Computed values

Within transition-state theory on optB88-vdW//r2SCAN+rVV10, the reaction O-H* + CoCp2 → O-Co(C5H5)* + CpH (CoCp2 = bis(cyclopentadienyl)cobalt) at a full inhibitor layer of acetic acid (bound by AcOH + OH* → C2H3O2* + H2O; 3.4 per nm²), less one molecule per cell, on amorphous SiO2 with 4.1 OH/nm² (at a gas pressure of 10 Pa, in a 1.45 nm² simulation cell) (remark: not checked against measurements; its electronic state is in doubt; one patch of a glass that a learned potential made; the slab has a lower form; with estimated vibrations) is found to have a log10 of the rate constant of desorption of the gaseous product in s⁻¹ (250 °C) of 9.0.

The reaction Si-H* + aniline → Si-NHPh* + H2 on 4H-SiC(0001) with 1 ML of H (one atop each surface Si) (at a gas pressure of 10 Pa, in a 0.98 nm² simulation cell) was studied in transition-state theory on optB88-vdW//r2SCAN+rVV10 (remark: not checked against measurements; on the hexagonally stacked one of this polytype's two terraces), where its log10 of the rate constant of desorption of the gaseous product in s⁻¹ (250 °C) equals 12.0.